DFT results

Within WC, Sr2MnSnO6 [I4/m] (+2.4% biaxial strain in the (001) plane, other dimensions held) is found to have a calculated band-gap energy of 0.52 eV.

RbScO2 [I-42d] was studied in HSEsol, where its calculated band-gap energy equals 5.02 eV.

H2SeCl [P1, no. 1] was studied in DFT (LDA) (remark: doubtful), where its calculated band-gap energy equals 2.60 eV.

Y4GaN5 [C2/m, no. 12] was studied in hybrid DFT (HSE06), where its calculated band-gap energy equals 1.58 eV.